Simulation summary

r²SCAN run on Rh₂Ni₃ [Immm, no. 71] finished: mean atoms-in-molecules (AIM) basin volume for Ni = 10.6 Å³, mean atoms-in-molecules (AIM) basin volume for Rh = 14.4 Å³
r²SCAN run on Rh₆ScY₅ [Cmmm, no. 65] finished: resistivity–mean free path product along the worst axis = 17.0 ×10⁻¹⁶ Ω m²
r2SCAN+U run on fredrikssonite (Mg₂MnO₅B) finished: electron effective mass = 2.50 m0
r²SCAN run on InTa2S4 [Imm2] finished: volume = 22.2 A^3/atom
r2SCAN+U+rVV10 run on NiTl₃K₃Br₈ [R3̄m, no. 166] finished: electron effective mass = 7.50 m0
r2SCAN+rVV10 shifted to the HSE06 gap run on LaHCl2 [P63/mmc] finished: refractive index extrapolated to infinite wavelength = 1.92, electronic dielectric constant = 3.68, index of refraction n for 589 nm light = 1.96, static electronic birefringence = 0.128, birefringence Δn at 589 nm = 0.142, Abbe number = 31
r2SCAN+rVV10 run on C₆H₆BrFeNO₃S₂ [P2₁/c, no. 14] finished: average Bader charge of Br = -0.52 e
r2SCAN+rVV10 run on C₁₂H₇ClFN₃ [P1̄, no. 2] finished: C–H nearest-neighbor distance = 1.08 Å, C–N nearest-neighbor distance = 1.31 Å, nearest-neighbour spacing d(N–N) = 1.34 Å, C–F nearest-neighbor distance = 1.35 Å, nearest-neighbour spacing d(C–C) = 1.37 Å, C–Cl nearest-neighbor distance = 1.73 Å